{"compound": "Li2CuSb", "space_group": "F-43m", "method": "rev-vdW-DF2", "volume [Å³/atom]": 16.1}
{"compound": "MgGa2Ge", "space_group": "P4/mmm", "method": "HSE", "volume [Å³/atom]": 18.4}
{"compound": "CuPS3", "space_group": "P42/mnm", "system": "+2.4% [001] uniaxial strain", "method": "PET-MAD-S 1.6 (machine-learned potential)", "volume [Å³/atom]": 21.0}
{"compound": "Pb3S2Se", "space_group": "C2/c", "system": "-2.4% isotropic strain within the (001) plane", "method": "HSE", "volume [Å³/atom]": 26.8}